crystal  space group  system  theory  remark  result
CsRbMg2Sb2  P4mm  -  DFT (PBEsol)  doubtful  mean electronic dielectric constant ε∞ 7.944; mean long-wavelength refractive index 2.818
LaRuIrGa2  I-4m2  -  HSE06 hybrid DFT  without LO-TO splitting  top zone-centre optical mode 266 cm⁻¹
HfPb2GeO8  Cmm2  -  DFT (PBEsol)  doubtful: the gap is so narrow that the bands may be inverted  me* 0.17 m0
MoPdNi2Ge2  P4mm  -  DFT (PBEsol)  -  mean density of states in a window of roughly ±0.2 eV centred on EF 0.846 states/eV per atom
Si5C  I-4m2  +2.25% biaxial strain in the (001) plane  r2SCAN meta-GGA  -  lattice constant a 3.659 Å; lattice parameter c 15.18 Å; ρ 2.490 g/cm^3; mean NN distance 2.191 Å; minimum first-shell coordination distance d_min of Si 2.080 Å; longest Si bond length in the first coordination shell 2.309 Å
RaAlInTe4  I222  -1.2% uniaxial strain along [100]  HSEsol  -  computed band gap 1.8 eV
Sn5C4Ge  I-4  -  r2SCAN meta-GGA  -  ΔHf 0.7 eV atom⁻¹
Cu4S3O  I-42m  at 7.5 GPa  r2SCAN meta-GGA  without LO-TO splitting  top zone-centre optical mode 444 cm⁻¹